DFT results

According to r2SCAN+rVV10, the etch step (*Si)2(*SiH)Si(OH) + HBr(g) → (*Si)2(*SiH)SiBr + H2O(g) (HBr replacing OH) on Si(100)-(2×1), with one OH and one H on each dimer, and every OH on the same side of the row (1.18 nm² cell) has a ΔZPE of adsorption before reaction of 0.05 eV and a zero-point vibrational energy correction to the overall reaction energy, separated reactants to separated products of 0.06 eV.
At the r2SCAN+rVV10 level, one CH4 molecule in amorphous Si46N32C26H28 (SiCN:H, [H] = 21 at.%) (at the bottleneck of one cell, ring of 8 Si, 4 C and 4 N atoms, centered 1.51 Å from the nearest atom of the unperturbed glass, shortest contact H–H 1.81 Å) (remark: the glass is a bond-switching model; for the intact gas, which may also react with the glass) shows a length of the diffusive jump over the energy barrier of 5.3 Å, a maximum host-atom displacement between the endpoints of the migration step of 0.8 Å, an E_m of that single hop from its higher-energy site (coarser settings) of 0.27 eV and a migration energy E_m for that individual jump from its deeper side, computed with coarser settings of 2.87 eV.
At the PBEsol ΔSCF on r2SCAN+rVV10 geometries level, a Br atom (bonded to Si of the surface) of reacted Br2 (split into Br (on Ge) and Br (on Si)) on hydrogen-passivated Si0.5Ge0.5(100)-2×1 surface (one H on each dimer atom) (surface coverage 0.82 nm⁻²) (remark: not checked against measurements; one random arrangement of the alloy; other products may be lower) shows a Br 3d5/2 CLS vs. Br-bonded Br in gas-phase Br2 of -3.45 eV.
According to scalar-relativistic r2SCAN, an isolated pair of neutral Ni and Nb atoms (lowest electronic state found) has an energy of the second-lowest electron configuration found relative to the lowest at r = 1.5 Å of 0.01 eV, an energy of the second-lowest electron configuration found relative to the lowest at r = 1.6 Å of 0.06 eV, an energy of the second-lowest electron configuration found relative to the lowest at r = 1.8 Å of 0.16 eV and an energy of the second-lowest electron configuration found relative to the lowest at r = 2 Å of 0.21 eV.
According to RPBE on rescaled rev-vdW-DF2 geometries, one As atom filling a monovacancy 5.2 Å beneath the Rh(110) surface (remark: the same calculation in rev-vdW-DF2 missed its lab check on pure metals) has a formation energy of substitutional As at the Rh site relative to AsH3(g) − 3/2 H2(g) and Rh(s) of -0.51 eV.
According to collision-limit rate theory on CCSD(T)//ωB97X-D3(BJ), the gas-phase ligand exchange TiI4 + AlH3 → TiHI3 + AlH2I (remark: not checked against measurements; no saddle was found, and the real rate may be far lower; a second search found a slower path, over a saddle) has an upper bound on log10(k_∞/cm³ molecule⁻¹ s⁻¹) at 100 °C of -11.4, an upper bound on log10(k_∞/cm³ molecule⁻¹ s⁻¹) at 200 °C of -10.5, an upper bound on log10(k_∞/cm³ molecule⁻¹ s⁻¹) at 300 °C of -9.9 and an upper bound on log10(k_∞/cm³ molecule⁻¹ s⁻¹) at 400 °C of -9.6.
According to binary-encounter-Bethe (BEB) theory on Hartree-Fock orbitals with an ωB97M-V threshold, gaseous ZnMe2(NMe3) (name: dimethyl(trimethylamine)zinc) (remark: not checked against measurements) has an electron-impact ionisation rate coefficient for Maxwellian electrons at kT = 2 eV of 5.1e-16 m³/s, an electron-impact ionisation rate coefficient for Maxwellian electrons at kT = 3 eV of 3.7e-15 m³/s, an electron-impact ionisation rate coefficient for Maxwellian electrons at kT = 5 eV of 2.4e-14 m³/s and an electron-impact ionisation rate coefficient for Maxwellian electrons at kT = 10 eV of 1.3e-13 m³/s.
According to DFT (PBEsol), a rutile TiO2 supercell (8 formula units) containing 1 interstitial H plus 1 Bi substituting for Ti (most stable of the configurations tested, unstressed P1 structure, axes as in ideal rutile with a ≤ b) (remark: the same calculation in PBEsol on the r2SCAN+rVV10 structure missed its lab check) has an optical dielectric constant ε_opt (E ∥ a) of 6.36, an ε_∞ along b of 6.47 and a c-axis electronic dielectric constant of 7.58.
According to PBE0-D3(BJ)/SMD//B3LYP-D4, the Si-O hydrolysis step in the dissolution of borosilicate glass by liquid water (cluster model Si(OH)3-OB(OH)2) (associative reaction in pure water with 3 more waters included explicitly) (remark: this method missed its lab check) has an overall free-energy barrier ΔG‡ (25 °C, largest climb from the reactants or any earlier minimum) of 72.1 kJ mol⁻¹ and a base-10 logarithm of the per-bond Eyring rate (s⁻¹) in neat water at 25 °C of 0.2.
At the r2SCAN+rVV10 level, bis(ethylcyclopentadienyl)ruthenium adsorbed on a full inhibitor layer of butylphosphonic acid (bound by BuPO3H2 → PC4H10O3* + ½ H2; 5.9 per nm²) on bare Mo(110) (1.54 nm² cell) (remark: not checked against measurements) shows an energy change on adsorption of the intact molecule (negative if bound) of -0.55 eV.
According to DFT (r2SCAN), an O vacancy holding two H (charge +1; as H2; the missing O was bonded to 3 Ga; nearest metals Ga at 1.9 Å, Ga at 2.4 Å, Ga at 2.8 Å, Ga at 3.0 Å and Ga at 3.2 Å) in amorphous In-Ga-Zn oxide (In:Ga:Zn = 1:4:1) (remark: not checked against measurements; a learned potential made the glass; this form is never the stable one in HSE06) has a standard deviation of the full EPR spectrum due to In, Ga and H hyperfine splittings of 138.1 mT, a root-mean-square width of the entire electron spin resonance spectrum arising from indium, gallium and hydrogen hyperfine interactions (neglecting the nucleus that broadens it most) of 13.0 mT and a spin participation ratio (as a fraction of a cell of about 170 atoms) of 0.023.
According to RPBE//rev-vdW-DF2, AlF adlayer on the Al-terminated Al3Ta (110) facet (surface cell area 1.4 nm²) (remark: not checked against measurements; at best metastable in rev-vdW-DF2) has a ΔE_ads per adsorbate (mean, 8.6 nm^-2, negative = exothermic) of -1.46 eV and a ΔE_ads per adsorbate (mean, 12.9 nm^-2, negative = exothermic) of -1.33 eV.
According to B2GP-PLYP-D3(BJ)//ωB97X-D3(BJ), the gas-phase dissociative ionization e⁻ + BH2(NMe3) → BH(NMe3)⁺ + H + 2 e⁻ (remark: not checked against measurements) has a thermochemical threshold at 0 K of 9.63 eV.
At the HSE06 on r2SCAN geometries level, an O atom (bonded to 2 In and 1 Ga at 1.80 to 2.22 Å) in amorphous indium gallium oxide with an atomic In:Ga ratio of 1:1 (quenched, defect-free, sample ID 1) (remark: such values missed their lab check; a learned potential made the glass) shows a ¹⁷O quadrupolar coupling constant C_Q of 3.96 MHz.
At the DFT (PBEsol) level, wurtzite ZnO alloyed with Mg at 66.7% of the cation sites (single-domain, fully relaxed Mg32Zn16O48 supercell, one special quasi-random structure) (remark: not checked against measurements) shows a stiffness tensor element c11 of 193 GPa, a stiffness tensor element c12 of 107 GPa, a stiffness tensor element c13 of 97 GPa, a stiffness tensor element c33 of 157 GPa and a stiffness tensor element c44 of 48 GPa.
According to r2SCAN+rVV10, one Ir atom on suspended single-layer 1T-HfSe2 with a closest-spaced pair of V_Se, one per face (remark: this method missed its lab check; the empty opening is metastable) has a binding energy at the most stable site, relative to the free atom (positive = bound) of 8.63 eV, an E_TS (through-sheet penetration, free atom = 0) of -7.12 eV, an energy at the most stable site relative to bulk Ir of -1.05 eV, an energy relative to bulk Ir at the transition state for passing through of 0.47 eV, a ΔE_min (ref. adatom on pristine sheet) of -3.75 eV and a saddle-point energy for permeation through the sheet, relative to an adatom on the pristine sheet of -2.24 eV.
At the HSE06 on r2SCAN+rVV10 geometries level, layered hexagonal (held flat) AlN with Sc on 8.33% of the cation sites (clamped to the wurtzite phase's (0001) plane at -2% biaxial strain, one quasi-random Al44Sc4N48 cell) (remark: not checked against measurements) shows a valence-band edge referenced to that of the wurtzite film, with anion-site alignment of 1.76 eV and an E_CBM − E_CBM(wurtzite film), aligned at the anions of -0.17 eV.
At the scalar-relativistic PBE0 level, a single gas-phase pair of neutral Sr and Ru atoms (lowest-energy state found, with respect to the isolated atoms) (remark: not checked against measurements) shows an interatomic potential energy U(r) at r = 0.3 Å of 10114.0 eV, an interatomic potential energy U(r) at r = 0.35 Å of 6828.3 eV, an interatomic potential energy U(r) at r = 0.45 Å of 3427.6 eV, an interatomic potential energy U(r) at r = 0.5 Å of 2453.3 eV, an interatomic potential energy U(r) at r = 0.6 Å of 1365.7 eV and an interatomic potential energy U(r) at r = 0.7 Å of 819.3 eV.
At the DFT (r2SCAN) level, wurtzite AlN alloyed with B at 8.33% of the cation sites ((0001) growth plane, -3% biaxial strain, one quasi-random Al44B4N48 simulation cell, free of domain walls) (remark: the same calculation in r2SCAN+rVV10 missed its lab check) shows a clamped-film piezoelectric coefficient d33,f along the film normal of 1.35 pm/V.
According to HSE06 ΔSCF on r2SCAN geometries, an In atom (neighbours O at 2.09, 2.12, 2.13, 2.22, 2.41 and 2.56 Å; nearest metal Zn at 3.19 Å; 3.37 Å from the defect) at an O vacancy (charge +2; the missing O was bonded to 1 In, 1 Ga and 2 Zn; nearest metals Zn at 1.6 Å, In at 2.3 Å, Zn at 2.3 Å, Ga at 2.7 Å and In at 3.4 Å) in non-crystalline InGaZnO4 formed by cooling at 270 kelvin per picosecond (remark: not checked against measurements; a learned potential made the glass; without the cell's charged background, about 0.2 eV higher per unit of positive charge) has a ΔBE(In 3d) relative to the In mean in the defect-free film of 0.56 eV.
According to ωB97X-D3(BJ), gaseous NFCl⁻ (triplet, in loosely held pieces, anion of: chlorofluoronitrogen) (remark: a ground state's spin is unsure) has a N–F separation of 1.324 Å, a N–Cl separation of 3.063 Å and a Cl–N–F angle of 96 deg.
At the DFT (r2SCAN) level, Ti diffusion along the (10-11)[1-210] symmetric tilt grain boundary in hcp Ru (remark: this method missed its lab check) shows a segregation energy from the Ru lattice interior, most stable bulk site as reference (negative = stable segregation) of -0.25 eV.
According to r2SCAN-D4//ωB97X-D3(BJ), the gas-phase DI process e⁻ + Mn(OH)2 → 2e⁻ + Mn(OH)⁺ + OH (remark: not checked against measurements) has a thermochemical threshold at 0 K of 11.83 eV.
At the PBEsol on r2SCAN+rVV10 geometries level, a free-standing (101) film of 8 cation layers cut from polar orthorhombic (Pca21) Hf0.5Zr0.5O2 (polar axis c, Hf and Zr in alternate planes, with 2 × (O replaced by 2 F) on each face per 37 Å² cell) (remark: not checked against measurements) shows a parent bulk phase energy with the monoclinic (P21/c) bulk set to zero of 55.2 meV per cation.
According to r2SCAN+rVV10, 4-layer MoSe2 with mixed 3R/2H stacking (AbA BcB CbC AcA) (atomic planes listed from the bottom, A/B/C for anions and a/b/c for cations) (remark: not checked against measurements) has a contribution of layer 1 from the bottom to the conduction band minimum of 16 %, a contribution of layer 2 from the bottom to the conduction band minimum of 34 %, a contribution of layer 3 from the bottom to the conduction band minimum of 34 % and a contribution of layer 4 from the bottom to the conduction band minimum of 16 %.
According to HSE06 on r2SCAN geometries, an O atom (bonded to 1 In, 1 Ga and 1 Zn at 1.86 to 2.12 Å) in amorphous mixed oxide of indium, gallium and zinc in the atomic proportions 2:2:1 (quenched, defect-free, sample ID 7) (remark: such values missed their lab check; a learned potential made the glass) has a ¹⁷O quadrupolar coupling constant C_Q of 4.23 MHz.
According to r2SCAN+rVV10, adsorbed NH3 on alpha-cristobalite SiO2(101), 4.9 single SiOH/nm² (undissociated, 0.61 molecules/nm²) has an E_def(surface) of 0.27 eV, a molecular deformation energy on adsorption of 0.00 eV, an E_int between the deformed adsorbate and surface of -0.99 eV, a nonlocal correlation contribution to the adsorption energy (dispersion) of -0.08 eV, a zero-point energy change upon adsorption (ΔZPE) of 0.10 eV and a maximum adsorbate vibrational wavenumber (harmonic approximation) of 3584 cm⁻¹.
At the r2SCAN+rVV10 level, an isolated slab with 8 metal-atom layers built from bulk P42/nmc ZrO2 in the (112) orientation (top and bottom surfaces each with 3 HF added per 37 Å², Miller indices of the 3.6 × 3.6 × 5.2 Å cell) (remark: not checked against measurements; it may have no barrier to the lower form; only metastable) shows an avg. bond length of surface F (bound to 1 cation) of 1.98 Å, an average Bader charge of surface F bonded to 1 cation of -0.74 e, a ⟨d_M–F⟩ for surface μ_2-F of 2.19 Å, an average Bader charge of 2-fold coordinated surface F of -0.79 e, a ⟨d_M–O⟩ for surface μ_3-O of 2.08 Å and an average Bader charge of 3-fold coordinated surface O of -1.31 e.
According to DFT (r2SCAN), an O atom (bonded to 3 Ga; 3.94 Å from the defect) at interstitial H (charge +1; as a hydroxyl; nearest metals Ga at 2.5 Å, Ga at 2.6 Å, Ga at 2.9 Å, Ga at 3.0 Å and Ga at 3.3 Å) in non-crystalline Ga2O3 (remark: not checked against measurements; a learned potential made the glass; without the cell's charged background, about 0.2 eV higher per unit of positive charge; with the core hole its sign may differ) has an O 1s binding energy shift in the initial-state approximation, relative to the O mean in the pristine film of -0.12 eV and an initial-state O 1s core-level shift (CLS) from the same atom's binding energy in the pristine structure of 0.06 eV.
At the r2SCAN+rVV10 with PBEsol's Born charges and ε∞ level, rutile TiO2 with 1 Be for Ti and 1 interstitial Be in 8 formula units (lowest arrangement found, stress-free, space group P1, the ideal rutile cell's axes a ≤ b, single domain at 0 K and fixed strain) (remark: this method missed its lab check; the rutile cell is partly reconstructed; the cell is polar, so this may be a frozen ferroelectric's response; undoped rutile TiO2 comes out much too soft) shows a smallest principal component of the static permittivity tensor of 61.8, an intermediate principal static relative permittivity of 70.8 and a highest principal value of the static permittivity tensor of 281.
At the PBE0-D3(BJ)//ωB97X-D3(BJ) level, the gas-phase DEA pathway from Ir(SiH3)(CO)4 to the fragment anion SiH3⁻ and its neutral counterpart Ir(CO)4 (remark: not checked against measurements) shows a thermochemical threshold at 0 K of 1.50 eV.
At the ωB97X-D3(BJ) level, gaseous B(NCO)3⁺ (doublet, cation of: tris(isocyanato)borane) shows a zero point energy (ZPE) of 1.214 eV.